RPBE gives a normal In-O bond near the amorphous SiO2/amorphous InGaZnO4 interface (model 2) (0.4 Å into the amorphous SiO2 from interface 1, total charge 0, reaction: among the atoms of In-O + HCl, a step that breaks In-O, In-O and In-O and forms In-O, In-O, In-Cl and Zn-O) (remark: one path at one site in one model; an end point may not be fully relaxed; may include a change elsewhere in the stack; not checked against measurements) a ΔE_IS vs. neutral site + HCl(g) of 1.96 eV and a final-state energy, E_FS, with the bare neutral site and HCl in the gas phase as the energy zero of 1.82 eV.
RPBE predicts that regular Si-Si bond near the Si4O5N2/Si(001) interface (1.0 Å into the Si from interface 1, total charge 0, reaction: among the atoms of Si-Si + HCl, a step that breaks Si-Si and Cl-H and forms Si-H, Si-Cl and Si-H) (remark: one path at one site in one model; not checked against measurements) has a ΔE_IS vs. neutral site + HCl(g) of 0.32 eV and a final-state energy, E_FS, with the bare neutral site and HCl in the gas phase as the energy zero of 0.93 eV.